Calculated properties

NaOH (R3m) | r²SCAN | maximum thickness-extensional electromechanical coupling k_t² 36.5 % | highest longitudinal piezoelectric charge constant 42.6 pC/N | highest longitudinal piezoelectric stress constant 0.84 C/m² | largest g33 over all crystal orientations 447.0 mV m/N | hydrostatic charge constant (dh) 30.4 pC/N | maximum shear piezoelectric coefficient 84.9 pC/N
KIO3 (No. 1) | r²SCAN | maximum thickness-extensional electromechanical coupling k_t² 22.1 % | highest longitudinal piezoelectric charge constant 22.9 pC/N | highest longitudinal piezoelectric stress constant 0.93 C/m² | largest transverse piezoelectric stress coefficient e31,f of a film clamped in plane 0.33 C/m² | largest g33 over all crystal orientations 249.6 mV m/N | largest ratio of the squared effective piezoelectric coefficient e31,f to the absolute permittivity 1.2 GPa
Sm4O4Se3 (No. 38) | r²SCAN | maximum thickness-extensional electromechanical coupling k_t² 4.1 % | highest longitudinal piezoelectric stress constant 1.11 C/m² | largest transverse piezoelectric stress coefficient e31,f of a film clamped in plane 2.78 C/m² | largest ratio of the squared effective piezoelectric coefficient e31,f to the absolute permittivity 20.5 GPa | hydrostatic charge constant (dh) 0.5 pC/N | algebraically smallest principal piezoelectric strain constant under a polar-axis field -0.7 pC/N